Computed values

beta-silicon nitride (P6₃/m, no. 176), Zn_Si, charge state 0, 2 unpaired spins; DFT-PBEsol (remark: its small supercell probably lowers the symmetry; the force constants are rough; sensitive to a small gap between the defect's levels); on-site force constant of Zn along the softest direction 10.8 eV/Å²; intermediate principal on-site spring constant k_mid of zinc 15.7 eV/Å²; largest eigenvalue of the on-site force-constant matrix of Zn 18.8 eV/Å²